A (001) film of RhPt2Bi4 (about 12 Å thick (on the ordered crystal's own axes), with Sb for the outermost Bi) was studied in HSE06 hybrid DFT, where its calculated band-gap energy equals 0.0 eV. Within TM, the (110) surface of NiAgAl2 [P4/mmm] (6.1 Å film) is found to have a calculated band-gap energy of 0.0 eV. the NiGaO3 (100) surface [R-3] (8.2 Å film) was studied in DFT (PBEsol) (remark: doubtful: the gap is so narrow that the bands may be crossed or inverted), where its calculated band-gap energy equals 0.0 eV. Within r2SCAN+SOC, the Zr4Al (110) surface [I4/m] (9.9 Å film) is found to have a calculated band-gap energy of 0.0 eV. Within HSE06 hybrid DFT, the (11-20) surface of Na5HCl4 [R-3m] (7.8 Å film) is found to have a calculated band-gap energy of 4.2 eV. A sheet of CdI2-type VBr2 [P-3m1] (4 layers) was studied in HSE06+D3 (remark: not the ground state), where its calculated band-gap energy equals 3.9 eV. A (100) film of PdAu4Ag3 (about 10 Å thick ({110} on the underlying tetragonal axes), with Cu for the outermost Ag) was studied in HISS, where its calculated band-gap energy equals 0.0 eV. the GaAl2B2N5 (010) surface [Imm2] (21.4 Å film) was studied in r2SCAN meta-GGA, where its calculated band-gap energy equals 2.5 eV.